Calculated properties

With ωB97M-V//ωB97X-D3(BJ), we obtain for gaseous LaPhCl2 (name: dichloro(phenyl)lanthanum) a carbon 2p content of the orbital vacated by vertical electron removal of 64 %, a lanthanum 5d content of the orbital vacated by vertical electron removal of 13 %, a carbon 2s content of the orbital vacated by vertical electron removal of 9 %, a hydrogen 1s content of the orbital vacated by vertical electron removal of 4 %, a residual weight of the vertically ionized orbital after projecting out the occupied free-atom shells of 4 % and an RMS radius of the orbital vacated by vertical ionization of 1.7 angstrom.
With ωB97M-V//ωB97X-D3(BJ), we obtain for gaseous Ni(OH)(hfac) (name: (hexafluoroacetylacetonato)(hydroxo)nickel) (remark: spin-contaminated) a carbon 2p content of the orbital vacated by vertical electron removal of 54 %, an oxygen 2p content of the orbital vacated by vertical electron removal of 40 % and an RMS radius of the orbital vacated by vertical ionization of 1.8 angstrom.